DFT results

[HSE06 band edges on the r2SCAN+rVV10 line-up] P4mm PbZr₀.₅Ti₀.₅O₃(001) slab between two SrO-terminated SrIrO₃(001) electrodes held at the same potential, 17 cation planes thick, ending in (Zr,Ti)O2, ordered alloy, cubic perovskite SrIrO3 strained to fit the film, abrupt single-domain model (remark: this method missed its lab check; sensitive to spin; a band edge is near the Fermi level in r2SCAN+rVV10, so carriers may spill into the film): n-type Schottky barrier with polarisation pointing away from the interface = 2.63 eV, n-type Schottky barrier with polarisation pointing towards the interface = 0.46 eV, hole barrier height for polarization directed away from the interface = 0.94 eV, p-type SBH (polarization into the interface) = 3.11 eV
[LDA on r2SCAN+rVV10 geometries] wurtzite-phase Al₀.₆₇Sc₀.₃₃N(0001) capacitor with SrO-terminated SrNbO₃(001) top and bottom electrodes shorted together, 8 cation planes thick, ordered alloy with zigzag chains of the rarer cation, cubic perovskite SrNbO3 strained to fit the film, abrupt single-domain model (remark: the same calculation in HSE06 missed its lab check; an electrode reconstructed; carriers spilled into the film in r2SCAN+rVV10, so barriers and fields reflect a pinned band edge, not the interface): n-type Schottky barrier with polarisation pointing away from the interface = 1.13 eV, n-type Schottky barrier with polarisation pointing towards the interface = -0.96 eV, hole barrier height for polarization directed away from the interface = 0.75 eV, p-type SBH (polarization into the interface) = 2.84 eV
[HSE06 band edges on the r2SCAN+rVV10 line-up] ferroelectric orthorhombic (Pca2_1) HfO₂(111) sandwiched between short-circuited Pt(111) electrodes, 6 cation planes thick, fcc Pt strained to fit the film, abrupt single-domain model, polarization counted from cubic fluorite (remark: this method missed its lab check; an electrode reconstructed): n-type Schottky barrier with polarisation pointing away from the interface = 3.10 eV, n-type Schottky barrier with polarisation pointing towards the interface = 3.22 eV, hole barrier height for polarization directed away from the interface = 3.03 eV, p-type SBH (polarization into the interface) = 2.91 eV
[RPBE on r2SCAN+rVV10 geometries] short-circuited Mo(110)/Hf₀.₅Zr₀.₅O₂(001)/Mo(110) capacitor with a monoclinic (P21/c) film, 8 cation planes thick, ordered alloy, clamped to the polar phase's lattice, twofold axis a along the polar phase's long axis, bcc Mo strained to fit the film, abrupt single-domain model (remark: the same calculation in HSE06 missed its lab check): interfacial E_C − E_F (top and bottom average) = 0.93 eV, valence band offset to the electrode Fermi level, averaged over both interfaces = 3.00 eV
[LDA on r2SCAN+rVV10 geometries] a shorted capacitor of wurtzite AlN (0001) between WSi2(110) electrodes, 8 cation planes thick, tetragonal WSi2 strained to fit the film, abrupt single-domain model (remark: the same calculation in HSE06 missed its lab check; an electrode reconstructed): n-type Schottky barrier with polarisation pointing away from the interface = 2.30 eV, n-type Schottky barrier with polarisation pointing towards the interface = 2.58 eV, hole barrier height for polarization directed away from the interface = 2.03 eV, p-type SBH (polarization into the interface) = 1.74 eV
[r2SCAN+rVV10] (001)-oriented polar orthorhombic Hf₀.₅Zr₀.₅O₂ (space group Pca2_1) between short-circuited (110)-oriented tungsten electrodes, 8 cation planes thick, ordered alloy, bcc W strained to fit the film, abrupt single-domain model, polarization counted from cubic fluorite, with 1 O removed for each outermost cation at its top interface, polarized away from the top interface (remark: the same calculation in HSE06 missed its lab check): n-type Schottky barrier with polarisation pointing away from the interface = 1.52 eV, n-type Schottky barrier with polarisation pointing towards the interface = 1.93 eV, hole barrier height for polarization directed away from the interface = 3.11 eV, p-type SBH (polarization into the interface) = 2.70 eV
[PBEsol with a finer k-mesh on r2SCAN+rVV10 geometries] w-Al₀.₈₆Sc₀.₁₄N(0001) capacitor (Pt(111) electrodes, shorted, V = 0), 8 cation planes thick, ordered alloy with zigzag chains of the rarer cation, fcc Pt strained to fit the film, abrupt single-domain model (remark: the same calculation in HSE06 missed its lab check): n-type Schottky barrier with polarisation pointing away from the interface = 2.10 eV, n-type Schottky barrier with polarisation pointing towards the interface = 2.31 eV, hole barrier height for polarization directed away from the interface = 1.33 eV, p-type SBH (polarization into the interface) = 1.13 eV
[r2SCAN+rVV10] P4mm BaTiO₃(001) slab between two SrO-terminated SrRuO₃(001) electrodes held at the same potential, 17 cation planes thick, ending in TiO2, at -0.6% biaxial strain, cubic perovskite SrRuO3 strained to fit the film, abrupt single-domain model (remark: the same calculation in HSE06 missed its lab check; sensitive to spin): n-type Schottky barrier with polarisation pointing away from the interface = 1.20 eV, n-type Schottky barrier with polarisation pointing towards the interface = 0.30 eV, hole barrier height for polarization directed away from the interface = 1.03 eV, p-type SBH (polarization into the interface) = 1.92 eV